Computed values

Compound & Space group & System & Theory & Remark & Net p spin on the atom (in its PAW sphere) [electrons] \\
\hline
beta-N4Si3 & P63/m & Pd_Si center, charge -1, spin 3/2, about Cs symmetry, nucleus: N with 2 Si at 1.68 Å and 1 Pd at 2.03 Å, 2.03 Å from the atom with the most spin & hybrid DFT (HSE06) & the ground state is unsure & 0.165 \\
HfZrO4 & Pc & Al on Hf's site next to C on O's site, polar orthorhombic phase, Hf and Zr in alternate (001) planes, charge 0, spin 1/2, on the O site with 2 Hf and 1 Zr at a mean 2.11 Å, about C1 symmetry, nucleus: O with 1 C at 1.47 Å, 1 Hf at 2.11 Å and 2 Zr at 2.25 to 2.78 Å, 1.47 Å from the atom with the most spin & hybrid DFT (HSE06) & - & 0.039 \\
C-type O3Y2 & - & (Zr_Y + H_i) complex, charge -1, spin 1/2, on the Y site with 6 O at a mean 2.28 Å, about C1 symmetry, nucleus: O with 4 Y at 2.24 to 2.31 Å, 4.08 Å from the atom with the most spin & hybrid DFT (HSE06) & - & 0.009 \\
cassiterite (O2Sn) & - & (Sb_Sn + Zn_Sn) complex, charge +1, spin 1, about C1 symmetry, nucleus: O with 2 Sn at 2.17 to 2.18 Å and 1 Zn at 2.22 Å, 2.9 Å from the atom with the most spin & hybrid DFT (HSE06) & - & 0.731 \\
zircon-type HfO4Si & - & (B_Si + P_Si) complex, charge +1, spin 1/2, about Cs symmetry, nucleus: O with 1 B at 1.62 Å and 2 Hf at 2.32 to 2.36 Å, with the most spin & hybrid DFT (HSE06) & - & 0.689 \\
m-HfO2 & - & (La_Hf + Zr_Hf) complex, charge +1, spin 1, about C1 symmetry, nucleus: O with 1 O at 2.10 Å and 4 Hf at 2.20 to 2.45 Å, 4.9 Å from the atom with the most spin & hybrid DFT (HSE06) & - & 0.381 \\
monoclinic O2Zr & P21/c & Mn_Zr center, charge -2, spin 5/2, about C1 symmetry, nucleus: O with 3 Zr at 2.11 to 2.20 Å and 1 Mn at 2.23 Å, 2.23 Å from the atom with the most spin, mean of 2 alike & hybrid DFT (HSE06) & - & 0.013 \\
rutile GeO2 & - & Tc_Ge center, charge 0, spin 3/2, about D2h symmetry, nucleus: O with 2 Ge at 1.86 Å and 1 Tc at 1.98 Å, 1.98 Å from the atom with the most spin, mean of 2 alike & hybrid DFT (HSE06) & - & 0.029 \\
GaN & - & (In_Ga + Li_Ga) complex, charge 0, spin 1, about C1 symmetry, nucleus: N with 3 Ga at 1.94 to 1.96 Å and 1 Li at 2.26 Å, with the most spin & hybrid DFT (HSE06) & - & 0.499 \\
rutile TiO2 & P42/mnm & Ru on Ti's site, charge +2, spin 1, about C2 symmetry, nucleus: O with 1 Ru at 1.80 Å and 2 Ti at 2.13 Å, 1.8 Å from the atom with the most spin & hybrid DFT (HSE06) & - & 0.105 \\
β-Ga2O3 & C2/m & Ca on Ga's site next to Hf on Ga's site, charge +1, spin 1/2, on the Ga site with 6 O at a mean 2.00 Å and the Ga site with 6 O at a mean 2.00 Å, about C1 symmetry, nucleus: O with 3 Ga at 1.86 to 1.95 Å, 2.75 Å from the atom with the most spin & hybrid DFT (HSE06) & - & 0.039 \\
corundum (Al2O3) & - & (Ga_Al + H_i) complex, charge 0, spin 1/2, about C3 symmetry, nucleus: O with 4 Al at 1.87 to 1.99 Å and 1 H at 2.02 Å, 2.02 Å from the atom with the most spin, mean of 3 alike & hybrid DFT (HSE06) & this charge is never the stable one & 0.041 \\
wurtzite AlN & P63mc & Sc on Al's site next to a vacancy of N, charge -1, spin 1, about Cs symmetry, nucleus: N with 4 Al at 1.87 to 1.93 Å, 3.56 Å from the atom with the most spin, mean of 4 alike & hybrid DFT (HSE06) & - & 0.029 \\
antiferrodistortive O3SrTi & - & Pt_Ti center, charge +1, spin 1/2, about C1 symmetry, nucleus: O with 1 Pt at 1.95 Å, 1 Ti at 2.01 Å and 2 Sr at 2.65 to 2.69 Å, 1.95 Å from the atom with the most spin & hybrid DFT (HSE06) & some of the distortion may be the host's own & 0.071 \\
zinc-blende BN & - & (C_B + H_i) complex, charge +1, spin 1/2, about C3v symmetry, nucleus: N with 1 C at 1.44 Å and 3 B at 1.57 to 1.62 Å, 1.44 Å from the atom with the most spin, mean of 3 alike & hybrid DFT (HSE06) & - & 0.008 \\
OZn & - & (Ag_Zn + Li_i) complex, charge +1, spin 1/2, about Cs symmetry, nucleus: O with 3 Zn at 1.95 to 1.99 Å and 1 Ag at 2.03 Å, 2.03 Å from the atom with the most spin & hybrid DFT (HSE06) & - & 0.154 \\
bixbyite In2O3 & Ia-3 & (Al_In + Al_In) complex, charge +1, spin 1/2, on the In site with 6 O at a mean 2.18 Å and the In site with 6 O at a mean 2.19 Å, about C1 symmetry, nucleus: O with 1 Al at 1.88 Å and 2 In at 2.32 to 2.34 Å, with the most spin & hybrid DFT (HSE06) & - & 0.596 \\